Computed values

Task: estimate the r2SCAN result for Ga₃RhSc₄ [P4/mmm, #123].
Answer: ρλ along the worst axis 27.5 ×10⁻¹⁶ Ω m²

Task: estimate the r2SCAN result for Y3Zn2In9 [Immm].
Answer: ρλ along the worst axis 32.9 ×10⁻¹⁶ Ω m²

Task: estimate the r2SCAN result for Hf₄PdRh [Cmmm, #65].
Answer: ρλ along the worst axis 13.1 ×10⁻¹⁶ Ω m²

Task: estimate the r2SCAN result for Ag₄Sr₂Zn [P2₁/m, #11].
Answer: ρλ along the worst axis 32.2 ×10⁻¹⁶ Ω m²

Q: What does r2SCAN give for LaNiPdGa2 [P4/nmm]?
A: The ρλ along the worst axis is 28.1 ×10⁻¹⁶ Ω m².

Task: estimate the r2SCAN result for AlPd₂Zr₃ [P4/mmm, #123].
Answer: ρλ along the worst axis 11.6 ×10⁻¹⁶ Ω m²

Task: estimate the r2SCAN result for Ir₂MnPt [P4/mmm, #123].
Answer: ρλ along the worst axis 10.5 ×10⁻¹⁶ Ω m²

Task: estimate the r2SCAN result for MnPt₂Zr [I4/mmm, #139].
Answer: ρλ along the worst axis 41.6 ×10⁻¹⁶ Ω m²

Task: estimate the r2SCAN result for Mn2CrSe3S [Cm].
Answer: ρλ along the worst axis 68.7 ×10⁻¹⁶ Ω m²

Q: What does r2SCAN give for Fe₂Rh [P4/mmm, #123]?
A: The ρλ along the worst axis is 19.6 ×10⁻¹⁶ Ω m² and the current spin polarisation P is 80 %.

Q: What does r2SCAN give for V12Sn3Sb [Pmmm]?
A: The ρλ along the worst axis is 53.9 ×10⁻¹⁶ Ω m².

Task: estimate the r2SCAN result for AlB₂FeMn [Amm2, #38].
Answer: ρλ along the worst axis 35.0 ×10⁻¹⁶ Ω m²